DFT results

Calculations on a nanosheet of HfTeSe4 (C2/m) (layer count 2) with rVV10 yield an ionization potential of 5.70 eV. With vdW-DF2, we obtain for Rb2NiCl5(1 0 0) (I4mm) (film thickness 14.1 Å) an ionization potential of 6.70 eV. Calculations on Pb2SnSTe2(11-20) (P-3m1) (film thickness 8.8 Å) with PBEsol yield an ionization potential of 4.52 eV. With rVV10, we obtain for a nanosheet of LiInI4O12 (P-1) (layer count 2) an ionization potential of 7.05 eV. With HISS, we obtain for Rb2PdN2O4Cl2(0 0 1) (Cmce) (film thickness 11.6 Å) an ionization potential of 7.90 eV. With HSE06, we obtain for InGaTe3(0 1 0) (P21/c) (film thickness 8.1 Å) an ionization potential of 5.84 eV. With MS-PBEl, we obtain for In6PSb5(1 0 0) (C2) (film thickness 13.6 Å) an ionization potential of 4.56 eV. With PBEsol, we obtain for Ga4NP2Sb(11-20) (P3m1) (film thickness 3.8 Å) an ionization potential of 5.51 eV. With HSEsol, we obtain for the (010) surface of LiSeAsS (Cm) (7.9 Å film) an ionization potential of 5.69 eV. With HSE06, we obtain for a thin (110)-oriented layer of strontium hexafluorotitanate (SrTiF6) (thickness: approx. 9 Å, indexing: ordered cell, substitution: H for outermost F) an ionization potential of 5.58 eV. Calculations on the (110) surface of Na2HgSe2 (I4/mmm) (9.0 Å film) with SCAN yield an ionization potential of 5.31 eV. With rVV10, we obtain for a sheet of YSiTe3 (P-31m) (1 layer) an ionization potential of 5.67 eV. Calculations on a nanosheet of zirconium tungstate (ZrW2O8) (P-3m1) (layer count 2) with HSE06+D3(BJ) yield an ionization potential of 10.12 eV. With r2SCAN, we obtain for the (11-20) surface plane of silver orthotellurate (Ag6TeO6) (R-3) (film thickness 10.3 Å) an ionization potential of 5.18 eV. Calculations on the (100) surface of In2Al3P5 (C2) (4.4 Å film) with r2SCAN yield an ionization potential of 5.01 eV. Calculations on Cs4RhO4(1 0 0) (I4/m) (film thickness 12.9 Å) with r2SCAN (remark: not the ground state) yield an ionization potential of 1.95 eV.